First-principles data

Within PBEsol, the band of the C-H stretch of CH3 bonded to N (the lower in wavenumber of 2 such; one mode per cell) at the reacting site after the step La-O-H* + Hf(NMe2)4 → La-O-Hf(NMe2)3* + HNMe2 (earlier: LaCp3 binds at O-H and loses Cp as CpH, then H2O replaces the grafted group's Cp with OH, releasing CpH (twice)) on (101) surface of α-cristobalite SiO$_{2}$ with 4.9 Q³ silanols/nm² (1.6 nm² cell) (remark: another conformer than in r2SCAN+rVV10; other bonds also changed, which the equation doesn't show; the product may have lower forms) is found to have a mean length of the stretching bonds of 1.116 Å. The band of the Ga-O stretch of O bonded to Ga and W (mixed with the W-O stretch of O bonded to Ga and W; one mode per cell) at the reacting site after the step O-WF5* + H2O → O-WF4(OH)* + HF (earlier: WF6 binds at O-H and loses F as HF) on amorphous InGaZnO4 with 6.9 OH per nm² (1.2 nm² cell) was studied in rev-vdW-DF2 (remark: one small patch, and a learned potential made the glass; the product may have lower forms), where its mean length of the stretching bonds equals 1.914 Å. Within rev-vdW-DF2, the band of the symmetric Mo-F stretch of F bonded to three Mo (one mode per cell) at the reacting site before the step F* + SiMe3* → SiMe3F (earlier: SiMe3F dissociates at its bond to F) on pristine Mo(110) (1.1 nm² cell) is found to have a mean length of the stretching bonds of 2.195 Å. The band of the symmetric Si-C stretch of CH3 bonded to Si (one mode per cell) at the reacting site after the step SiMe3(NMe2) → SiMe3* + NMe2* on bare Cu(100) (1.0 nm² cell) was studied in r2SCAN+rVV10 (remark: the product may have lower forms), where its mean length of the stretching bonds equals 1.898 Å and its Cartesian force constant between the bond's two atoms (along the bond) equals 12.1 eV/Å².